Crystal, Space group, System, Method, Remark, Surface energy per unit area [J m⁻²]
TaScC2(11-20) slab, No. 166, slab thickness = 9.6 Å, DFT-PBEsol, doubtful: it includes the strain energy of another functional's geometry, 3.4
monoclinic lanthanum orthotantalate(001) slab, No. 14, slab thickness = 3.8 Å, revPBE, doubtful: it includes the strain energy of another functional's geometry, 0.5